1. W₂GeSi(112̄0) slab (P6̄m2), 6.3 Å thick film: PBEsol specific surface energy 1.84 J m-2
2. SnGeO4 (P21/c), (001) surface, 4.9 Å film: PBE+D3(BJ) valence band maximum below the vacuum level 7.34 eV
3. In₃PAs₂(100) slab (I4̄m2), 6.4 Å thick film: r2SCAN electron affinity 4.44 eV
4. NiAs-type ferrous selenide(101̄0) slab, 6.6 Å thick film: PBE specific surface energy 0.56 J m-2
5. TaMoSe₄ (Cm): LDA electronic density of states near the Fermi level (within about 0.4 eV) 0.559 states/eV per atom
6. 2H-tantalum(IV) sulfide (P6₃/mmc): rSCAN electronic density of states near the Fermi level (within about 0.2 eV) 0.728 states/eV per atom
7. In₃PAsSb (P3m1): PBEsol (remark: without LO-TO splitting) maximum zone-center phonon frequency (no LO-TO splitting) 302 cm-1
8. monoclinic KO₃Cl(010) slab, 11.2 Å thick film: r2SCAN+D3(BJ) electron affinity 1.27 eV
9. Pt₃SSe₅ (Cm), As_Se defect (site 5 of 5), 1 of 15 replaced: r2SCAN+D3(BJ) substitution energy 0.22 eV
10. Nb₂O₅ (niobia) (Pbam): r2SCAN formation energy per atom -2.80 eV per atom; vs measured: Nb2O5 (phase not stated): formation enthalpy -462.96 kcal/mol (298 K)
11. IrPt₂PdSi₄ (Pm), neutral Vac_Pd defect, +2% biaxial strain in the (001) plane of the ordered structure, 32-atom supercell, referenced to the pure elements: PET-MAD-S 1.6 (machine-learned potential) formation enthalpy 2.27 eV
12. CdHgTe2 (P3m1), (11-20) surface, 4.6 Å film: PBE+D3 valence band maximum below the vacuum level 5.34 eV
13. nantokite (cuprous chloride), (110) face, 5.6 Å thick film: r2SCAN+D3(BJ) valence band maximum below the vacuum level 5.46 eV
14. GaAlB₃N₅ (R3m), Sn_Al defect, 1 of 4 replaced: PBEsol (remark: doubtful: the moment doesn't fit the electron count, so bands are partly filled on this k-mesh) cell spin magnetic moment 0.627 Bohr magnetons, highest spin moment of any atom 0.122 Bohr magnetons
15. ZrTi₃Si₄ (Pm), Hf_Zr defect, 1 of 4 replaced: LAK (remark: doubtful: it includes the strain energy of another functional's geometry) substitution energy 0.18 eV
16. CuAu-type NiPt, neutral Hᵢ defect, Pt-rich environment, 32 atoms per supercell: PBE formation enthalpy 0.26 eV
17. CsRbSb₄S₈ (P1): rSCAN (remark: doubtful: it includes the strain energy of another functional's geometry) excess enthalpy over a mechanical mixture of P1̄ CsSb₂S₄ and P1̄ RbSb₂S₄ 1.467 meV atom⁻¹
18. SnCuO2, sheet: PBE cell length a 3.840 angstrom, vertical distance between the top and bottom atoms 1.545 angstrom
19. SnSiO4 (Cmmm), neutral O vacancy (3-fold site), under +0.8% of biaxial strain in the (001) plane ({001} on the underlying tetragonal axes), 24-atom cell, from the pure elements: PBE+D3(BJ) (remark: doubtful: it includes the strain energy of another functional's geometry) formation enthalpy 3.68 eV
20. NbWSe4 (P-3m1), V substituting for W, 1 in 6: LDA (remark: doubtful: it includes the strain energy of another functional's geometry) substitution energy -0.49 eV
21. Ge₂TeSe (Pmc2₁), two-dimensional crystal, 3 monolayers: LDA (remark: doubtful) electron affinity 3.92 eV
22. orthorhombic perovskite lanthanum scandate(001) slab, 5.7 Å thick film: PBE mean nearest-neighbour (NN) spacing 2.103 angstrom, z_max − z_min of the slab's atomic positions 4.593 angstrom, closest atom–atom distance 2.005 angstrom
23. HfSiO₄ (hafnium orthosilicate) (P4̄2₁m), (100) face, 9.0 Å thick film: r2SCAN computed direct gap Eg,dir 5.223 eV
24. VTaC₂ (R3̄m), neutral Va_Ta defect, 28-atom supercell, referenced to the pure elements: PET-OMAD-S (machine-learned potential) formation enthalpy 4.32 eV
25. L12 MnPt3 (Pm-3m), (111) surface, 4.5 Å film: PBE WF 5.17 eV
26. KTlBr₂ (P3̄m1): PBEsol computed direct gap Eg,dir 3.061 eV
27. HfZr₂S₂Se₂Te₂ (C2): r2SCAN+D3(BJ) average bond length from Hf to its 6 closest atoms 2.701 angstrom, average bond length from Zr to its 6 closest atoms 2.718 angstrom
28. SnPtS₃Se (Pm): PBE+D3(BJ) reciprocal of the direction-averaged inverse hole effective mass 0.396 m0, Voigt–Reuss–Hill shear modulus 28.83 GPa, Hill Young's modulus EH 71.10 GPa, Poisson's ratio (Voigt–Reuss–Hill average) 0.233
29. GaSb (gallium antimonide), slab cut parallel to the (110) plane, ~9 Å thick, outermost Sb replaced by As: PBE electron affinity 4.17 eV
30. SnGe₂N₄ (P2₁/m): LDA conduction-band effective mass 0.24 m0
31. Hf₂ZrTiO₈ (P2/m): optB88-vdW computed VBM–CBM gap 2.33 eV
32. YTlBr₄ (Cmmm): PBE computed direct gap Eg,dir 2.772 eV